* TiPd2 (space group I4/mmm, tetragonal), under 10 GPa pressure: DFT-r2SCAN change in volume -4.876 %
* PtNi7Ge4 (space group P-3m1, trigonal): TASK density of states within about 0.4 eV of the Fermi level 0.497 states/eV per atom
* Li2ThBi2 (space group P-3m1), at 3 GPa: HSE12+SOC (remark: doubtful: the gap is so narrow that the bands may be crossed or inverted) calculated smallest direct gap 0.680 eV
* OsAl2B2 (space group P4/mbm, tetragonal): DFT-r2SCAN formation energy -0.27 eV per atom